Simulation summary

r²SCAN+rVV10 run on AgAsSe (space group Pnma) finished: density = 5.77 g/cm³, energy above competing phases = 48 meV/atom, cohesive energy = 3.04 eV/atom, states at Fermi level = 0.08 per eV per atom
r²SCAN+rVV10 run on monoclinic CPN3 (space group P2_1, No. 4) finished: density = 3.32 g/cm³, energy above competing phases = 308 meV/atom, cohesive energy = 5.08 eV/atom
DFT (r2SCAN) run on La3MoO6 (space group P21/c) finished: density = 6.66 g/cm³, energy above competing phases = 153 meV/atom, cohesive energy = 6.59 eV/atom
DFT (r2SCAN) run on tetragonal SrBiMnFeO5 (space group P4/nmm, No. 129) finished: density = 6.86 g/cm³, cohesive energy = 4.84 eV/atom
DFT (r2SCAN) run on monoclinic CsFeSe2 (space group C2/c, No. 15) finished: density = 4.51 g/cm³, energy above competing phases = 65 meV/atom, cohesive energy = 3.52 eV/atom
DFT (r2SCAN) run on orthorhombic Ta20Os7Au3 (space group Amm2, No. 38) finished: density = 18.16 g/cm³, cohesive energy = 7.82 eV/atom, states at Fermi level = 0.636 per eV per atom
DFT-PBEsol run on Th2ZrNbSb2 (space group Immm) finished: density = 9.75 g/cm³, energy above competing phases = 55 meV/atom, states at Fermi level = 0.72 per eV per atom
r²SCAN+rVV10 run on triclinic Sn3Se7 (space group P-1, No. 2) finished: density = 5.77 g/cm³, energy above competing phases = 20 meV/atom, cohesive energy = 3.31 eV/atom
DFT (r2SCAN) run on monoclinic Ta2Nb2C3 (space group C2/m, No. 12) finished: density = 11.11 g/cm³, energy above competing phases = 9 meV/atom, cohesive energy = 8.04 eV/atom, states at Fermi level = 0.36 per eV per atom
DFT (r2SCAN) run on tetragonal NiBe2 (space group I4/mmm, No. 139) finished: density = 5.01 g/cm³, energy above competing phases = 32 meV/atom, cohesive energy = 4.40 eV/atom, states at Fermi level = 0.27 per eV per atom
DFT (r2SCAN) run on hexagonal La2Mg3Ge3 (space group P6_3/mmc, No. 194) finished: density = 4.67 g/cm³, energy above competing phases = 23 meV/atom, cohesive energy = 3.76 eV/atom, states at Fermi level = 0.05 per eV per atom
r²SCAN+rVV10 run on Ni2HfZrS6 (space group C2/m) finished: density = 4.31 g/cm³, energy above competing phases = 147 meV/atom, cohesive energy = 5.23 eV/atom
DFT (r2SCAN) run on TcAg2Zn (space group Fm-3m) finished: density = 9.68 g/cm³, energy above competing phases = 521 meV/atom, cohesive energy = 2.90 eV/atom, states at Fermi level = 0.34 per eV per atom
r²SCAN+rVV10 run on trigonal C13Bi24 (space group P-3, No. 147) finished: density = 8.51 g/cm³, cohesive energy = 4.33 eV/atom, states at Fermi level = 0.08 per eV per atom
DFT (r2SCAN) run on tetragonal LaAu3Zn5 (space group P4/nmm, No. 129), spin-restricted finished: density = 10.72 g/cm³, cohesive energy = 2.81 eV/atom, states at Fermi level = 0.367 per eV per atom
r²SCAN+rVV10 run on monoclinic PbCd3O2(OH)4F2 (space group P2/m, No. 10) finished: density = 6.39 g/cm³, energy above competing phases = -5 meV/atom, cohesive energy = 3.64 eV/atom
r²SCAN+U run on rhombohedral La2CuFeO6 (space group R-3, No. 148) finished: density = 6.94 g/cm³, energy above competing phases = -4 meV/atom
DFT (r2SCAN) run on cubic LiCa4B3N6 (space group Im-3m, No. 229) finished: density = 2.65 g/cm³, energy above competing phases = -41 meV/atom, cohesive energy = 5.43 eV/atom [experiment: density = 2.615 g/cm³ (cubic, X-ray density)]
r²SCAN+U run on monoclinic Na3Cu3O4 (space group C2/m, No. 12) finished: density = 4.44 g/cm³
r²SCAN+U run on A-site-ordered perovskite CaCu3Fe4O12 (space group Im-3, No. 204) finished: density = 5.42 g/cm³, energy above competing phases = 44 meV/atom, states at Fermi level = 0.20 per eV per atom
DFT (r2SCAN) run on trigonal Mn2CoSi3 (space group P3, No. 143) finished: density = 6.17 g/cm³, energy above competing phases = 40 meV/atom, states at Fermi level = 0.29 per eV per atom
DFT (r2SCAN) run on Co2B (space group I4/mcm) finished: density = 8.29 g/cm³, energy above competing phases = 9 meV/atom, cohesive energy = 5.40 eV/atom, states at Fermi level = 0.41 per eV per atom [experiment: density = 8100 kg/m³, or 8.1 g/cm³]
DFT (r2SCAN) run on hexagonal iron(II) selenide finished: density = 6.33 g/cm³, energy above competing phases = 152 meV/atom, cohesive energy = 3.86 eV/atom [experiment: density = 6.7 g/cm³ (hexagonal, 298 K); FeSe (P4/nmm): cohesive energy = 707 kJ/mol (heats of formation)]
DFT (r2SCAN) run on trigonal Cu2ZnGe2 (space group P-3m1, No. 164) finished: density = 6.81 g/cm³, energy above competing phases = 33 meV/atom, cohesive energy = 3.42 eV/atom, states at Fermi level = 0.17 per eV per atom
r²SCAN+rVV10 run on monoclinic Mg2Fe2Se5 (space group C2, No. 5) finished: density = 4.08 g/cm³, energy above competing phases = 94 meV/atom, cohesive energy = 3.77 eV/atom
r²SCAN+rVV10 run on Si2CO2 (space group C2) finished: density = 2.91 g/cm³, energy above competing phases = 83 meV/atom, cohesive energy = 6.49 eV/atom
DFT (r2SCAN) run on PtGeO3 (space group Pmma), no spin finished: density = 7.99 g/cm³, cohesive energy = 4.71 eV/atom
r²SCAN+rVV10 run on BaTa2Se4 (space group Pmm2) finished: density = 7.83 g/cm³, energy above competing phases = 32 meV/atom, cohesive energy = 5.56 eV/atom
r²SCAN+rVV10 run on rhombohedral Ag12Au3Te6SBr (space group R3, No. 146) finished: density = 8.58 g/cm³, cohesive energy = 3.08 eV/atom
r²SCAN+rVV10 run on rhombohedral CrMnAsF (space group R-3m, No. 166) finished: density = 5.34 g/cm³, energy above competing phases = 222 meV/atom, cohesive energy = 3.88 eV/atom, states at Fermi level = 0.54 per eV per atom
r²SCAN+rVV10 run on orthorhombic YScSe3 (space group Cmcm, No. 63), spin-restricted finished: density = 5.26 g/cm³, cohesive energy = 5.41 eV/atom
DFT-PBEsol run on tetragonal FeCoAl2 (space group P4/mmm, No. 123) finished: density = 6.16 g/cm³, energy above competing phases = 4 meV/atom, states at Fermi level = 0.76 per eV per atom